First-principles data

1. CH₃CH₂OH* → CH₃CH₂O* + H* on Ru(0001) precovered with 11.8 F/nm², cell cross-section 1.02 nm^2: rev-vdW-DF2 O-H bond length in the transition state (breaking bond) 1.57 angstrom, abs(ν_imag) at the TS, rigid slab 857 1/cm, net Bader charge of the adsorbate at the transition state -0.06 e, ΔZPE‡ (forward) -0.23 eV
2. elementary step CF₃C(O)CHC(CF₂)OH* → CF₂C(O)CHC(CF₃)O* + H* on the Al/Cu-terminated η2-CuAl(001) surface, with cell axes ordered b < c < a: rev-vdW-DF2 (remark: the surface itself rearranges) O-H bond length in the transition state (breaking bond) 1.26 angstrom, abs(ν_imag) at the TS, rigid slab 935 1/cm, net Bader charge of the adsorbate at the transition state -2.65 e, ΔZPE‡ (forward) -0.19 eV
3. OH(ads) → H(ads) + O(ads) on Mo₃Si(110) (Si termination) with 11.8 O nm⁻² preadsorbed, cell cross-section 1.35 nm^2: rev-vdW-DF2 (remark: the layer has a lower arrangement that the search missed; the surface itself rearranges; the layer rearranges into a higher form than its reference, and a lower one may exist) O-H bond length in the transition state (breaking bond) 1.41 angstrom, abs(ν_imag) at the TS, rigid slab 1145 1/cm, net Bader charge of the adsorbate at the transition state -1.27 e, ΔZPE‡ (forward) -0.15 eV
4. the reaction H2O* + Cl* → HCl* + OH* on Al-terminated D023-ZrAl3(110): rev-vdW-DF2 O-H bond length in the transition state (breaking bond) 1.35 angstrom, forming H-Cl bond distance at the TS 1.49 angstrom, abs(ν_imag) at the TS, rigid slab 378 1/cm, net Bader charge of the adsorbate at the transition state -0.95 e, ΔZPE‡ (forward) -0.13 eV
5. HCOOH* → HCOO* + H* on Mo(110) precovered with 1.7 (CH₃)₃CN/nm², cell cross-section 1.75 nm^2: rev-vdW-DF2 (remark: further bonds break past the saddle) O-H bond length in the transition state (breaking bond) 1.25 angstrom, abs(ν_imag) at the TS, rigid slab 1351 1/cm, net Bader charge of the adsorbate at the transition state -1.27 e, ΔZPE‡ (forward) -0.19 eV